Relaxed structures from a DFT study of interstitial O near the interface of amorphous HfO2 on amorphous InGaZnO4

They can include metastable forms and reference structures, such as a clean host or a free molecule. Learned potentials proposed many of the starting structures, and made any amorphous part.

A periodic cell (Ga20Hf40In20O161Zn20), relaxed in HSE06:
261
Lattice="11 0 0 0 11 0 0 0 26.3517" pbc="T T T"
O 2.468 1.015 0.027
O 7.895 1.053 0.059
O 6.093 8.403 0.101
O 4.42 5.687 0.406
In 1.688 9.09 0.371
O 5.141 0.092 0.452
O 3.503 8.25 0.64
Ga 0.873 4.355 0.707
In 9.556 2.147 0.878
O 10.38 5.595 0.901
Zn 5.159 2.02 1.009
O 0.121 7.935 1.188
O 7.662 9.789 1.517
Zn 6.968 7.476 1.59
O 7.177 5.41 1.671
In 4.856 9.579 1.807
In 9.696 9.555 1.885
O 0.774 10.285 1.854
Zn 7.27 0.61 2.031
O 0.744 2.898 2.016
O 1.866 5.389 1.963
In 1.821 1.089 2.108
In 3.68 6.586 2.142
Ga 8.984 5.505 2.229
O 3.638 2.177 2.289
O 6.579 2.412 2.368
O 8.752 7.431 2.352
Ga 0.655 6.738 2.511
O 9.269 0.88 2.658
O 9.208 3.67 2.656
O 5.349 7.758 2.776
O 3.215 10.441 2.85
Zn 2.946 3.825 2.921
Zn 6.175 4.212 2.891
O 2.009 7.841 3.043
O 5.865 10.845 3.389
O 4.511 4.934 3.477
Ga 1.657 9.598 3.586
Zn 4.264 0.931 3.733
O 10.464 5.924 3.666
Zn 8.116 2.446 3.829
In 0.073 3.854 3.818
O 10.28 9.292 3.938
O 1.197 0.598 4.137
O 7.636 5.977 4.544
In 9.08 7.596 4.528
In 10.164 0.359 4.618
O 1.975 4.042 4.596
In 5.762 7.163 4.735
Ga 6.825 10.365 4.851
O 6.76 3.256 5.05
O 3.652 6.854 4.973
O 7.249 8.632 4.998
O 8.157 0.658 5.242
O 10.212 2.621 5.211
O 3.724 1.676 5.426
O 2.042 9.416 5.438
In 3.606 4.862 5.569
Ga 7.234 4.802 5.899
In 2.007 0.603 6.121
Zn 5.415 2.151 6.084
Ga 2.993 8.027 6.172
O 5.963 0.077 6.332
O 5.614 5.607 6.314
O 9.894 7.493 6.467
O 10.95 10.733 6.508
O 4.738 8.473 6.748
Zn 0.36 8.781 6.775
Ga 10.625 3.039 6.957
Ga 7.723 0.965 7.094
O 0.05 4.754 7.44
O 8.309 4.885 7.4
O 1.795 7.427 7.406
Ga 4.867 10.143 7.487
O 0.988 1.909 7.614
O 3.267 4.508 7.579
Ga 9.739 6.083 7.589
O 6.462 2.234 7.715
Zn 5.549 6.961 7.733
O 3.12 10.69 7.713
O 9.181 2.158 7.773
Zn 1.718 5.606 8.113
O 8.442 10.583 8.075
In 10.376 0.375 8.444
O 7.179 7.281 8.699
O 0.577 9.531 8.843
In 7.789 3.454 8.931
O 5.742 10.411 9.048
Zn 2.024 2.259 9.167
Ga 4.19 4.535 9.263
O 4.498 6.433 9.262
O 10.232 6.661 9.33
In 7.545 9.191 9.274
Ga 2.355 9.986 9.271
Zn 5.497 1.39 9.458
O 3.928 2.683 9.549
O 6.096 4.481 9.998
O 3.623 8.901 10.013
O 2.388 5.396 10.115
Ga 10.882 8.319 10.067
O 2.145 0.466 10.282
O 7.17 1.96 10.292
O 10.082 0.907 10.399
Ga 3.148 7.134 10.547
O 8.995 3.961 10.608
In 6.316 6.596 10.553
O 9.261 9.014 10.597
Ga 9.607 5.686 10.786
O 1.351 2.754 10.946
O 1.38 7.901 11.062
O 6.469 8.77 11.085
Ga 4.905 9.838 11.105
O 5.026 0.665 11.301
In 8.322 0.683 11.378
Zn 0.641 0.62 11.556
In 3.378 1.845 11.57
Ga 1.696 4.406 11.637
O 8.162 6.435 11.613
Zn 6.775 3.365 11.699
O 10.988 5.208 11.897
O 4.536 6.732 11.868
O 3.485 3.916 12.146
In 9.86 3.248 12.472
In 8.581 8.454 12.54
O 0.281 9.954 12.557
O 4.233 9.417 12.787
O 7.936 2.181 12.893
Ga 4.454 5.226 12.886
Ga 1.047 8.331 12.95
O 8.07 10.511 13.009
O 6.179 4.537 13.144
O 10.778 1.575 13.187
O 2.637 1.026 13.315
O 10.383 7.49 13.339
O 2.006 6.709 13.435
Zn 5.532 8.28 13.501
O 1.166 3.926 13.583
Zn 7.752 5.807 13.712
O 7.233 7.646 13.833
O 9.389 4.619 13.982
Zn 10.294 10.732 13.956
Hf 0.227 5.738 14.117
Zn 3.269 10.333 14.142
Hf 1.434 2.132 14.461
Hf 7.43 0.978 14.626
O 4.258 5.527 14.709
O 1.845 8.865 14.73
O 5.664 2.268 15.069
Hf 2.99 7.154 15.254
O 4.719 8.219 15.325
Hf 5.671 4.247 15.393
O 8.976 10.899 15.378
O 0.676 0.326 15.505
O 8.445 2.367 15.712
O 7.348 5.204 15.662
O 6.098 10.838 15.714
O 2.883 2.629 15.835
O 1.65 5.682 15.806
O 0.103 2.8 15.924
O 10.207 6.024 15.898
O 3.354 10.749 16.047
Hf 9.194 4.281 16.18
Hf 4.534 1.269 16.518
Hf 10.012 1.167 16.566
Hf 1.321 9.746 16.708
Hf 5.854 9.045 16.774
O 7.533 8.064 16.933
O 2.411 7.868 17.124
O 10.817 8.269 17.125
O 5.395 4.284 17.325
Hf 0.607 6.418 17.428
Hf 1.777 3.361 17.472
O 10.895 4.351 17.634
O 10.496 10.612 17.804
O 8.322 4.628 17.945
O 5.11 7.416 17.903
O 5.863 1.471 18.027
Hf 6.764 6.118 18.147
Hf 9.062 8.763 18.139
O 3.484 2.286 18.243
O 9.349 1.982 18.291
O 2.272 10.268 18.342
O 2.116 5.161 18.531
O 5.12 9.927 18.513
O 1.045 1.992 18.648
O 7.98 10.412 18.563
Hf 3.555 8.513 19.002
Hf 5.233 3.21 19.133
O 8.144 7.191 19.194
Hf 9.844 3.778 19.282
O 10.608 6.152 19.303
Hf 9.694 0.414 19.638
Hf 6.337 0.253 19.745
Hf 2.57 0.847 19.673
O 5.856 5.292 19.681
O 1.685 7.784 19.685
O 10.004 8.992 19.967
O 6.848 2.487 20.161
O 4.569 1.274 20.347
Hf 1.404 5.785 20.359
O 8.647 4.766 20.517
O 0.543 0.181 20.599
O 4.28 7.604 20.641
O 3.009 9.927 20.609
O 9.709 2.211 20.741
O 0.433 4.055 20.689
O 4.179 3.833 20.76
O 8.141 0.173 20.93
Hf 9.284 6.669 20.894
Hf 0.823 9.135 21.045
O 2.284 2.01 21.362
O 6.034 9.914 21.428
Hf 4.698 5.718 21.57
Hf 7.557 3.523 21.722
O 0.183 7.03 21.736
Hf 0.392 2.266 21.847
O 7.962 7.829 21.849
O 2.567 5.94 21.969
Hf 4.24 9.214 22.222
Hf 4.14 2.347 22.285
O 6.544 5.191 22.25
Hf 7.968 9.774 22.394
O 2.102 8.692 22.616
O 10.129 9.554 22.587
O 4.092 0.238 22.8
O 8.981 5.627 22.828
O 6.182 2.423 22.881
O 5.151 7.354 23.038
O 8.73 2.884 23.244
O 4.18 4.301 23.178
O 0.553 0.878 23.416
Hf 1.541 6.962 23.446
O 0.4 3.45 23.485
Hf 7.277 6.708 23.518
O 8.572 0.087 24.033
O 7.304 8.739 24.104
O 3.24 2.127 24.213
Hf 9.685 4.43 24.333
O 4.143 9.265 24.413
Hf 10.478 10.418 24.396
O 6.178 0.285 24.556
Hf 7.346 1.977 24.56
O 0.115 5.999 24.607
O 2.996 6.383 24.68
Hf 4.179 0.257 24.799
O 5.927 5.84 24.859
O 0.623 8.551 24.918
Hf 1.18 2.132 24.953
Hf 4.001 4.365 25.14
O 8.518 6.321 25.219
Hf 4.648 7.434 25.257
O 8.221 3.597 25.584
O 2.208 10.836 25.584
O 5.526 3.053 25.737
Hf 7.327 10.004 25.767
O 10.794 0.853 25.904
O 10.728 3.365 25.924
O 2.231 3.783 25.934
Hf 10.149 7.247 25.855
O 9.344 9.243 25.911
Zn 6.807 4.776 26.236

A periodic cell (Ga20Hf40In20O161Zn20, charge -2), relaxed in HSE06:
261
Lattice="11 0 0 0 11 0 0 0 26.3517" pbc="T T T"
O 7.933 1.085 0.015
O 6.08 8.423 0.077
O 2.772 1.231 0.155
In 1.666 9.326 0.181
O 4.31 5.834 0.409
O 5.212 0.075 0.507
O 3.422 8.384 0.636
Ga 0.785 4.335 0.696
Zn 4.76 1.982 0.949
In 9.626 2.026 0.932
O 10.349 5.607 0.92
O 0.169 7.993 1.127
Zn 6.945 7.456 1.506
O 7.676 9.828 1.48
O 7.151 5.408 1.563
In 4.835 9.592 1.847
In 9.702 9.566 1.833
Zn 7.113 0.644 1.899
O 0.811 10.305 1.87
O 0.704 2.897 2.035
O 1.808 5.389 1.96
In 1.895 1.116 2.055
In 3.569 6.688 2.132
Ga 8.925 5.5 2.232
O 8.713 7.421 2.318
O 6.474 2.405 2.382
O 3.626 2.252 2.536
Ga 0.605 6.774 2.459
Zn 5.978 4.205 2.558
O 9.194 0.917 2.706
O 9.173 3.697 2.686
O 5.331 7.75 2.734
Zn 2.868 3.923 2.948
O 3.246 10.457 2.93
O 1.965 7.819 3.118
O 5.876 10.834 3.432
O 4.512 5.011 3.454
Ga 1.663 9.618 3.566
Zn 7.983 2.465 3.72
O 10.444 5.962 3.66
Zn 4.297 0.936 3.828
In 0.031 3.881 3.823
O 10.229 9.301 3.905
O 1.194 0.592 4.136
O 7.66 5.913 4.511
In 9.067 7.593 4.5
In 10.155 0.384 4.593
O 1.929 4.112 4.646
In 5.767 7.039 4.635
Ga 6.835 10.308 4.872
O 3.673 6.847 5.018
O 7.203 8.553 5.005
O 10.263 2.615 5.236
O 6.853 3.113 5.2
O 8.184 0.543 5.305
O 2.021 9.404 5.449
O 3.714 1.682 5.523
In 3.608 4.845 5.58
Ga 7.26 4.743 5.871
In 1.985 0.59 6.118
Zn 5.419 2.12 6.143
Ga 2.993 8.03 6.188
O 5.633 5.55 6.298
O 5.965 0.039 6.361
O 9.883 7.492 6.458
O 10.938 10.73 6.513
Zn 0.354 8.781 6.737
O 4.704 8.466 6.826
Ga 10.639 3.038 6.969
Ga 7.731 0.95 7.093
O 8.307 4.887 7.404
O 1.78 7.427 7.419
O 0.045 4.753 7.475
Ga 4.854 10.14 7.518
O 0.983 1.898 7.647
O 3.266 4.501 7.596
Ga 9.732 6.085 7.584
Zn 5.569 6.937 7.693
O 3.108 10.7 7.734
O 6.458 2.179 7.787
O 9.184 2.157 7.781
Zn 1.719 5.607 8.106
O 8.436 10.6 8.144
In 10.382 0.378 8.446
O 7.184 7.271 8.693
In 7.799 3.442 8.928
O 0.576 9.539 8.861
O 5.724 10.39 9.094
Zn 2.044 2.251 9.172
Ga 4.2 4.532 9.263
O 4.514 6.428 9.251
O 10.225 6.669 9.33
In 7.543 9.175 9.283
Ga 2.352 9.982 9.28
Zn 5.518 1.382 9.479
O 3.939 2.682 9.569
O 6.105 4.473 9.995
O 3.617 8.896 10.029
O 2.402 5.392 10.122
Ga 10.883 8.318 10.067
O 2.169 0.46 10.305
O 7.189 1.962 10.324
O 10.099 0.912 10.411
In 6.321 6.582 10.542
Ga 3.159 7.126 10.539
O 9.016 3.955 10.601
O 9.264 9.01 10.612
Ga 9.618 5.681 10.781
O 1.358 2.753 10.95
O 1.381 7.889 11.06
O 6.474 8.746 11.094
Ga 4.92 9.836 11.096
O 5.045 0.666 11.326
In 8.341 0.664 11.382
Zn 0.657 0.619 11.56
In 3.394 1.843 11.578
Ga 1.709 4.405 11.638
O 8.169 6.422 11.612
Zn 6.785 3.346 11.709
O 0.003 5.21 11.891
O 4.543 6.723 11.861
O 3.491 3.91 12.16
In 9.881 3.234 12.458
In 8.586 8.444 12.547
O 0.293 9.947 12.551
O 4.252 9.416 12.786
O 7.964 2.168 12.901
Ga 4.463 5.224 12.887
Ga 1.062 8.324 12.945
O 8.043 10.494 13.005
O 6.181 4.522 13.132
O 10.803 1.569 13.188
O 2.654 1.024 13.322
O 10.395 7.489 13.341
O 2.021 6.705 13.428
Zn 5.549 8.284 13.508
O 1.177 3.923 13.58
Zn 7.757 5.784 13.697
O 7.242 7.626 13.835
O 9.408 4.609 13.964
Zn 10.344 10.724 13.97
Hf 0.239 5.734 14.113
Zn 3.292 10.33 14.147
Hf 1.456 2.134 14.469
Hf 7.442 0.961 14.623
O 4.273 5.529 14.71
O 1.863 8.866 14.718
O 5.672 2.254 15.073
Hf 3.002 7.16 15.255
O 4.733 8.223 15.329
Hf 5.671 4.232 15.402
O 9.001 10.887 15.359
O 0.704 0.326 15.497
O 7.358 5.17 15.623
O 8.458 2.352 15.698
O 6.119 10.826 15.72
O 2.901 2.637 15.839
O 1.658 5.686 15.791
O 0.111 2.797 15.913
O 10.211 6.016 15.885
O 3.37 10.753 16.044
Hf 9.203 4.268 16.167
Hf 4.549 1.265 16.541
Hf 10.027 1.159 16.558
Hf 1.341 9.748 16.723
Hf 5.881 9.033 16.79
O 7.553 8.041 16.929
O 2.421 7.87 17.116
O 10.826 8.269 17.106
O 5.404 4.265 17.328
Hf 0.607 6.419 17.422
Hf 1.791 3.358 17.482
O 10.902 4.346 17.627
O 10.53 10.606 17.782
O 8.32 4.618 17.913
O 5.126 7.402 17.897
O 5.875 1.459 18.04
Hf 6.765 6.102 18.172
Hf 9.074 8.743 18.152
O 9.339 1.954 18.262
O 3.491 2.283 18.255
O 2.302 10.278 18.339
O 2.12 5.164 18.519
O 5.149 9.912 18.518
O 7.99 10.388 18.545
O 1.044 1.989 18.632
Hf 3.576 8.516 19.025
Hf 5.244 3.195 19.165
O 8.128 7.191 19.215
Hf 9.848 3.734 19.262
O 10.599 6.206 19.263
Hf 9.748 0.388 19.637
Hf 2.57 0.843 19.713
O 5.856 5.273 19.686
O 1.69 7.797 19.67
Hf 6.364 0.244 19.771
O 10.007 9.032 19.959
O 6.871 2.494 20.175
Hf 1.401 5.809 20.346
O 4.584 1.264 20.363
O 8.634 4.741 20.457
O 0.603 0.135 20.564
O 4.282 7.582 20.632
O 3.047 9.926 20.612
O 9.799 2.176 20.671
O 0.391 4.113 20.669
O 4.192 3.814 20.78
O 8.177 0.163 20.916
Hf 9.277 6.617 20.896
Hf 0.835 9.129 21.055
O 2.271 2.019 21.386
O 6.058 9.92 21.434
Hf 4.666 5.713 21.602
Hf 7.558 3.569 21.744
O 0.163 7.009 21.716
Hf 0.383 2.354 21.918
O 8.015 7.81 21.869
O 2.548 5.914 21.953
Hf 4.151 2.329 22.328
O 6.52 5.216 22.256
Hf 4.249 9.236 22.265
Hf 8.038 9.759 22.391
O 2.116 8.641 22.589
O 10.198 9.56 22.576
O 4.068 0.238 22.844
O 8.941 5.55 22.796
O 6.223 2.432 22.878
O 5.137 7.367 23.032
O 8.867 2.802 23.081
O 4.178 4.293 23.198
O 0.352 1.021 23.434
O 0.488 3.535 23.509
Hf 7.25 6.716 23.54
Hf 1.484 6.933 23.455
O 8.582 0.065 24.01
O 7.279 8.769 24.069
O 3.211 2.131 24.192
Hf 9.733 4.36 24.273
Hf 7.485 1.832 24.429
O 4.146 9.26 24.429
Hf 10.673 10.362 24.403
O 6.09 0.352 24.61
O 0.074 5.938 24.62
O 2.963 6.408 24.65
O 0.551 8.395 24.83
Hf 3.972 0.231 24.892
O 5.88 5.881 24.874
O 1.817 10.645 24.897
Hf 1.286 1.973 25.082
Hf 3.897 4.439 25.163
O 8.475 6.382 25.195
O 8.11 3.599 25.315
Hf 4.612 7.46 25.289
Hf 7.299 10.029 25.737
Hf 10.126 7.235 25.85
O 10.652 3.276 25.933
O 2.136 3.832 25.91
O 9.361 9.254 25.879
O 5.313 3.251 25.975
O 10.846 0.745 26.061
Zn 6.769 4.691 26.142

A periodic cell (Ga20Hf40In20O161Zn20, charge -1, net moment 1 μB), relaxed in HSE06:
261
Lattice="11 0 0 0 11 0 0 0 26.3517" pbc="T T T"
O 7.83 1.017 0.063
O 2.564 1.125 0.062
O 6.076 8.391 0.1
In 1.682 9.194 0.242
O 4.404 5.708 0.407
O 5.117 0.07 0.461
O 3.461 8.286 0.633
Ga 0.889 4.354 0.708
In 9.48 2.156 0.83
O 10.392 5.597 0.912
Zn 5.132 2 0.994
O 0.172 7.959 1.138
O 7.657 9.767 1.517
O 7.186 5.42 1.647
Zn 6.987 7.502 1.579
In 4.837 9.574 1.819
In 9.716 9.578 1.833
O 0.807 10.295 1.834
Zn 7.253 0.588 2.035
O 1.872 5.42 1.955
In 1.878 1.1 2.056
O 0.857 2.953 2.07
In 3.654 6.616 2.131
Ga 8.988 5.504 2.229
O 6.6 2.427 2.337
O 8.774 7.428 2.329
O 3.699 2.197 2.354
Ga 0.654 6.767 2.48
O 9.248 0.902 2.643
O 9.232 3.675 2.649
Zn 6.115 4.217 2.777
O 5.351 7.755 2.764
Zn 2.911 3.833 2.92
O 3.236 10.446 2.889
O 2.001 7.836 3.096
O 5.88 10.85 3.405
O 4.512 4.95 3.47
Ga 1.656 9.61 3.564
O 10.476 5.944 3.66
Zn 4.276 0.932 3.766
Zn 8.097 2.47 3.785
In 0.085 3.876 3.821
O 10.276 9.311 3.903
O 1.206 0.605 4.118
O 7.663 5.966 4.533
In 9.1 7.605 4.503
In 10.171 0.381 4.584
O 1.981 4.067 4.627
In 5.784 7.133 4.704
Ga 6.842 10.353 4.859
O 3.683 6.861 4.988
O 7.255 8.615 4.994
O 6.798 3.216 5.089
O 10.231 2.632 5.211
O 8.176 0.634 5.252
O 2.035 9.422 5.44
O 3.731 1.674 5.46
In 3.628 4.863 5.563
Ga 7.257 4.79 5.884
In 2.003 0.602 6.107
Zn 5.428 2.149 6.095
Ga 3.002 8.039 6.165
O 5.979 0.071 6.342
O 5.638 5.597 6.309
O 9.904 7.5 6.455
O 10.946 10.744 6.496
Zn 0.371 8.793 6.749
O 4.735 8.485 6.771
Ga 10.637 3.045 6.954
Ga 7.736 0.969 7.086
O 0.06 4.76 7.446
O 8.321 4.892 7.399
O 1.804 7.434 7.403
Ga 4.868 10.155 7.495
O 0.991 1.91 7.621
O 3.285 4.515 7.58
Ga 9.75 6.091 7.578
O 6.469 2.224 7.736
Zn 5.558 6.963 7.717
O 3.121 10.706 7.718
O 9.189 2.166 7.771
Zn 1.734 5.612 8.095
O 8.445 10.595 8.091
In 10.385 0.381 8.435
O 7.181 7.289 8.697
O 0.582 9.539 8.841
In 7.799 3.457 8.927
O 5.739 10.415 9.064
Zn 2.035 2.262 9.165
Ga 4.201 4.542 9.259
O 4.508 6.442 9.258
O 10.233 6.669 9.324
In 7.547 9.197 9.275
Ga 2.359 9.994 9.269
Zn 5.507 1.398 9.463
O 3.934 2.691 9.558
O 6.103 4.486 9.994
O 3.623 8.908 10.02
O 2.397 5.402 10.113
Ga 10.887 8.324 10.06
O 2.153 0.47 10.289
O 7.18 1.968 10.303
O 10.091 0.908 10.396
In 6.319 6.601 10.548
Ga 3.153 7.138 10.542
O 9.007 3.964 10.604
O 9.266 9.015 10.598
Ga 9.613 5.691 10.78
O 1.353 2.761 10.943
O 1.381 7.903 11.061
O 6.474 8.773 11.087
Ga 4.912 9.847 11.104
O 5.032 0.676 11.309
In 8.336 0.686 11.382
Zn 0.645 0.619 11.557
In 3.38 1.852 11.575
Ga 1.699 4.414 11.632
O 8.166 6.436 11.609
Zn 6.779 3.363 11.702
O 10.994 5.218 11.893
O 4.538 6.736 11.865
O 3.48 3.922 12.157
In 9.871 3.252 12.469
In 8.583 8.455 12.539
O 0.282 9.955 12.559
O 4.243 9.427 12.789
O 7.945 2.182 12.898
Ga 4.454 5.233 12.887
Ga 1.048 8.331 12.949
O 8.07 10.51 13.008
O 6.176 4.537 13.136
O 10.781 1.572 13.182
O 2.636 1.029 13.318
O 10.384 7.493 13.342
O 2.008 6.71 13.434
Zn 5.536 8.289 13.511
O 1.155 3.924 13.582
Zn 7.749 5.803 13.708
O 7.234 7.643 13.829
O 9.391 4.621 13.975
Zn 10.302 10.733 13.963
Hf 0.227 5.74 14.119
Zn 3.272 10.335 14.146
Hf 1.432 2.132 14.468
Hf 7.429 0.976 14.63
O 4.259 5.532 14.71
O 1.847 8.868 14.727
O 5.66 2.265 15.069
Hf 2.988 7.159 15.259
O 4.718 8.224 15.329
Hf 5.665 4.243 15.398
O 8.979 10.901 15.378
O 0.676 0.328 15.508
O 7.345 5.193 15.646
O 8.44 2.364 15.719
O 6.1 10.834 15.716
O 2.878 2.637 15.837
O 1.645 5.686 15.802
O 0.094 2.8 15.922
O 10.201 6.024 15.894
O 3.353 10.755 16.048
Hf 9.191 4.28 16.178
Hf 4.53 1.273 16.527
Hf 10.009 1.167 16.577
Hf 1.317 9.746 16.719
Hf 5.854 9.043 16.788
O 7.532 8.061 16.939
O 2.404 7.869 17.124
O 10.811 8.27 17.123
O 5.387 4.267 17.325
Hf 0.598 6.419 17.432
Hf 1.771 3.361 17.48
O 10.886 4.35 17.634
O 10.497 10.611 17.805
O 8.312 4.628 17.935
O 5.107 7.407 17.9
O 5.851 1.456 18.034
O 3.474 2.284 18.249
Hf 6.756 6.115 18.166
Hf 9.059 8.758 18.155
O 9.338 1.971 18.299
O 2.274 10.271 18.341
O 2.106 5.165 18.527
O 5.122 9.912 18.525
O 1.031 1.991 18.642
O 7.974 10.405 18.568
Hf 3.552 8.509 19.02
Hf 5.225 3.197 19.147
O 8.128 7.192 19.21
Hf 9.833 3.766 19.282
O 10.59 6.171 19.291
Hf 9.697 0.404 19.657
Hf 2.554 0.84 19.691
O 5.843 5.28 19.682
O 1.671 7.789 19.681
Hf 6.332 0.242 19.768
O 9.998 9.015 19.968
O 6.842 2.47 20.165
O 4.556 1.254 20.355
Hf 1.395 5.798 20.36
O 8.624 4.751 20.502
O 0.552 0.168 20.589
O 4.268 7.588 20.642
O 3.003 9.92 20.616
O 9.706 2.21 20.749
O 0.407 4.079 20.677
O 4.175 3.815 20.766
O 8.139 0.164 20.939
Hf 9.273 6.639 20.907
Hf 0.817 9.134 21.061
O 2.266 2.013 21.367
O 6.027 9.911 21.442
Hf 4.682 5.704 21.585
Hf 7.554 3.509 21.736
O 0.167 7.021 21.733
Hf 0.381 2.305 21.878
O 7.976 7.815 21.863
O 2.552 5.922 21.965
O 6.538 5.177 22.247
Hf 4.13 2.319 22.304
Hf 4.23 9.216 22.253
Hf 7.98 9.767 22.415
O 2.096 8.664 22.616
O 10.13 9.567 22.585
O 4.042 0.22 22.831
O 8.978 5.588 22.831
O 6.168 2.407 22.866
O 5.151 7.334 23.037
O 4.178 4.295 23.178
O 8.701 2.866 23.264
O 0.427 0.942 23.409
O 0.408 3.475 23.501
Hf 7.272 6.687 23.522
Hf 1.509 6.936 23.463
O 8.54 0.056 24.057
O 7.294 8.715 24.105
O 3.227 2.134 24.197
Hf 9.707 4.383 24.345
O 4.154 9.234 24.424
Hf 10.524 10.399 24.413
O 6.094 0.285 24.573
Hf 7.292 1.935 24.566
O 0.099 5.95 24.625
O 2.986 6.377 24.67
O 0.543 8.45 24.849
Hf 4.024 0.228 24.867
O 5.917 5.818 24.858
Hf 1.216 2.044 25.019
Hf 3.999 4.364 25.141
O 1.935 10.655 25.098
O 8.497 6.277 25.228
Hf 4.639 7.421 25.265
O 8.253 3.525 25.637
O 5.531 3.058 25.74
Hf 7.287 10.002 25.754
O 2.229 3.805 25.912
Hf 10.134 7.225 25.86
O 9.335 9.232 25.919
O 10.739 0.823 25.958
O 10.757 3.329 25.953
Zn 6.858 4.775 26.205
